DFT results

Ti$_3$CN$_2$ (P-3m1) by DFT-PBEsol => single-crystal elastic constant C33 531.7 GPa, single-crystal elastic constant C44 221.4 GPa
FeCo$_2$Ni (P4/mmm) by DFT-PBEsol => single-crystal elastic constant C33 299.9 GPa, single-crystal elastic constant C44 170.9 GPa, largest on-site spin moment 2.583 Bohr magnetons
VWGe$_2$Si$_2$ (P4/mmm) by DFT-PBEsol => single-crystal elastic constant C33 417.5 GPa, single-crystal elastic constant C44 189.8 GPa, Hill-averaged Poisson ratio 0.180, v$_L$ (polycrystal) 6.719 km s⁻¹, polycrystalline shear wave velocity 4.198 km s⁻¹, Debye temperature from elastic wave velocities 573.8 K
Cd5S3Te2 (I-4m2) by DFT-PBE => single-crystal elastic constant C33 53.78 GPa, single-crystal elastic constant C44 20.57 GPa
SnBiSbTe$_4$ (R3m) by DFT (LDA) => single-crystal elastic constant C33 53.44 GPa, single-crystal elastic constant C44 37.59 GPa, Hill-averaged Poisson ratio 0.236
TiNiSi$_2$ (P4/mmm) by DFT (LDA) => single-crystal elastic constant C33 293.3 GPa, single-crystal elastic constant C44 57.21 GPa
RuNiAl$_2$ (P4/mmm) by DFT-PBEsol => single-crystal elastic constant C33 335.9 GPa, single-crystal elastic constant C44 116.2 GPa
ordered Ba$_{0.5}$Sr$_{0.5}$F$_2$ (R-3m) by DFT-PBE => single-crystal elastic constant C33 96.08 GPa, single-crystal elastic constant C44 29.09 GPa
Ta$_2$NbC$_3$ (P-3m1) by DFT-PBE => single-crystal elastic constant C33 543.0 GPa, single-crystal elastic constant C44 246.5 GPa
MgCdZnO$_3$ (P3m1) by DFT-PBEsol => single-crystal elastic constant C33 221.6 GPa, single-crystal elastic constant C44 20.35 GPa
SnSi$_5$ (I-4m2) by DFT-PBEsol => single-crystal elastic constant C33 133.3 GPa, single-crystal elastic constant C44 60.46 GPa
Cd$_3$Hg$_3$Se$_5$Te (P3m1) by DFT-PBEsol => single-crystal elastic constant C33 79.26 GPa, single-crystal elastic constant C44 11.90 GPa, Hill-averaged Poisson ratio 0.371
Ca$_2$SbCl (P3m1) by DFT-PBEsol => single-crystal elastic constant C33 50.38 GPa, single-crystal elastic constant C44 5.55 GPa, Hill-averaged Poisson ratio 0.356, v$_L$ (polycrystal) 3.759 km s⁻¹, polycrystalline shear wave velocity 1.775 km s⁻¹, Debye temperature from elastic wave velocities 185.2 K
ordered Mg$_{0.5}$Zn$_{0.5}$Te$_{0.75}$Se$_{0.25}$ (R3m) by DFT-PBEsol => single-crystal elastic constant C33 80.95 GPa, single-crystal elastic constant C44 13.48 GPa, highest zone-center phonon frequency of the computed cell 312.9 1/cm, Hill-averaged Poisson ratio 0.333, v$_L$ (polycrystal) 3.776 km s⁻¹, polycrystalline shear wave velocity 1.890 km s⁻¹
tetragonal WO$_3$ (P4/nmm) by DFT-PBE (remark: doubtful) => single-crystal elastic constant C33 131.7 GPa, Hill-averaged Poisson ratio 0.244, v$_L$ (polycrystal) 6.178 km s⁻¹
LaSi2TaO8 (I-4m2) by DFT-PBEsol => single-crystal elastic constant C33 452.1 GPa, single-crystal elastic constant C44 60.76 GPa
ordered ZnS$_{0.4}$Se$_{0.4}$Te$_{0.2}$ (I-4m2) by DFT-PBE => single-crystal elastic constant C33 79.05 GPa, single-crystal elastic constant C44 37.18 GPa, Hill-averaged Poisson ratio 0.295, v$_L$ (polycrystal) 4.439 km s⁻¹, polycrystalline shear wave velocity 2.395 km s⁻¹, Debye temperature from elastic wave velocities 278.8 K
Ga3PAsSb (P3m1) by DFT (LDA) => single-crystal elastic constant C33 146.5 GPa, single-crystal elastic constant C44 36.75 GPa, Hill-averaged Poisson ratio 0.256, empirically estimated Vickers hardness 6.189 GPa, v$_L$ (polycrystal) 4.885 km s⁻¹, polycrystalline shear wave velocity 2.798 km s⁻¹
C40 NbGe$_2$ by DFT-PBE => single-crystal elastic constant C33 369.0 GPa, single-crystal elastic constant C44 101.0 GPa
Hf$_2$TiCN$_2$ (P-3m1) by DFT-PBE => single-crystal elastic constant C33 465.8 GPa, single-crystal elastic constant C44 182.5 GPa, Hill-averaged Poisson ratio 0.220, v$_L$ (polycrystal) 6.714 km s⁻¹, polycrystalline shear wave velocity 4.024 km s⁻¹, Debye temperature from elastic wave velocities 588.7 K
Fe2CoNi (P4/mmm) by DFT-PBE => single-crystal elastic constant C33 194.1 GPa, single-crystal elastic constant C44 103.2 GPa
LaSi$_2$NbO$_8$ (I-4m2) by DFT-PBEsol => single-crystal elastic constant C33 434.1 GPa, single-crystal elastic constant C44 53.20 GPa, Hill-averaged Poisson ratio 0.337, v$_L$ (polycrystal) 7.471 km s⁻¹, polycrystalline shear wave velocity 3.702 km s⁻¹, Debye temperature from elastic wave velocities 543.3 K
PtPdNi$_2$Si$_2$ (P3m1) by DFT (LDA) => single-crystal elastic constant C33 149.6 GPa, single-crystal elastic constant C44 57.64 GPa, Hill-averaged Poisson ratio 0.364, v$_L$ (polycrystal) 4.843 km s⁻¹, polycrystalline shear wave velocity 2.237 km s⁻¹, Debye temperature from elastic wave velocities 320.9 K
AgInSe$_2$ (P3m1) by DFT-PBEsol => single-crystal elastic constant C33 73.98 GPa, single-crystal elastic constant C44 8.41 GPa